First-principles data

[r2SCAN+rVV10 with HSE06 band edges] rhombohedral Bi₃Se₄(0001)/cubic CaF₂(111) interface, fit 2 (remark: this method failed a lab check: a barrier's change between two metals on one substrate): φ_Bn = 4.45 eV, φ_Bp = 5.05 eV